Calculated properties

formula	symmetry	case	method	result
Au2BrCl	I41md	-	r2SCAN+D4	volume 26.5 Å³/atom
copper gold iodide (CuAuI2)	Ibam	-	HSE06	computed band gap 2.35 eV
calcite-type CMgO3	-	-	r2SCAN+rVV10	net moment 0.00 μB/atom
indium molybdenum fluoride (InMoF6)	Imma	-	r²SCAN	largest atomic moment 1.71 μB; magnetisation 0.00 T; lead of parallel spins over the best other order -17 meV per magnetic atom
TlHgF3	Pm-3m	compare: mixture	PBEsol against the same mixture	energy in PBEsol above the mixture of its competing phases 64 meV per atom
sodium europium titanium oxide (NaEuTiO4)	P4/nmm	-	r²SCAN	energy of formation -2.99 eV/atom
YMgFe2Co2	Imm2	-	r²SCAN	density 6.35 g/cm³; energy above competing phases 143 meV/atom; cohesive energy 4.14 eV/atom; states at Fermi level 0.64 per eV per atom
Mo2Tc3N3	P-6m2	-	r²SCAN	volume 11.0 Å³/atom
LuFe3Co2 intermetallic	P6/mmm	-	r²SCAN	energy of formation -0.14 eV/atom
copper zinc technetium oxide (Cu2ZnTcO6)	P-1	-	r²SCAN	density 6.13 g/cm³; energy above competing phases 132 meV/atom; cohesive energy 4.38 eV/atom; states at Fermi level 0.16 per eV per atom
RbY2AsS2	P-3m1	-	HSE06	computed band gap 1.33 eV
EuLi2Se4Si	I-42m	-	r²SCAN	energy of formation -1.37 eV/atom